Within rev-vdW-DF2, a tetragonal MoSi2(112) slab with one atom of its terminating Si plane replaced by Ir (Ir relaxes off the site) (remark: a whole plane shifted sideways, so it may depend on the slab's size) is found to have a z(Ir) − z(top atoms of clean surface) of -0.03 Å, a shift of Ir from its lattice site of 0.83 Å, a nearest-neighbor Ir–Si distance of 2.35 Å, a nearest-neighbor Ir–Mo distance of 2.56 Å, a Bader charge on Ir of -1.23 e and a max. host atom displacement of 0.85 Å.